KO3Br (space group R3m, no. 160), Rb dopant on a K site, substitution level 1/7
functional: PBEsol
substitution energy: -0.03 eV